DFT results

compound; system; theory; remark; lowest of the three Cl vibrational frequencies with host atoms fixed [1/cm]; frequency of the second-lowest of the three chlorine vibrational modes with the host held fixed [1/cm]; ν_max of the three Cl modes (host fixed) [1/cm]
additional Cl atom in a-WSi2; in one cell, at the most stable site, with nearby atoms W 2.38, W 2.45, Si 2.92 Å away; DFT-r2SCAN; "a most stable site has a host atom moved to another place, and a lower one may have been missed; a learned potential made the glass"; 230; 280; 337